- Ta3Nb2C5 (space group C2/m): PET-OMat-S (machine-learned potential) shear modulus (Hill average) 174.6 GPa, Young's modulus (Hill average) 439.3 GPa, Poisson's ratio (Hill average) 0.258, longitudinal speed of sound in a polycrystal 6.799 km/s, transverse speed of sound in a polycrystal 3.884 km/s, elastic Debye temperature 572.4 K
- PbCaF4 (space group No. 166): PET-MAD-S 1.6 (machine-learned potential) shear modulus (Hill average) 29.17 GPa, Young's modulus (Hill average) 77.46 GPa, elastic constant C11 109.1 GPa, elastic constant C12 56.81 GPa, elastic constant C13 57.05 GPa, elastic constant C33 115.4 GPa